Computed values

compound, symmetry, case, method, result
PtZr₃N, Cmcm, "neutral vacancy on the N sublattice, supercell size: 30 atoms, reference: pure elements", DFT (PBEsol), energy of formation 4.31 eV
Co2CuSn4, R-3m, "(10-11) surface, 7.0 Å film", DFT (r2SCAN), calculated VBM–CBM gap 0.00 eV